{"compound": "Ta2Nb2SSe7", "system": "2D sheet", "method": "GGA-PBE", "remark": "doubtful", "work function φ [eV]": 4.89}